Simulation summary

PET-OMAD-S (machine-learned potential) predicts that PbCdSe2 (P63mc) (-4.5% uniaxial strain along [11-20]) has an atomic volume of 29 Å3/atom.
GGA-PBEsol gives cubic HfTa (#221) (-2.25% biaxial strain in the (001) plane) (remark: without LO-TO splitting) a highest phonon wavenumber at q = 0 (without LO–TO splitting) of 144 cm^-1.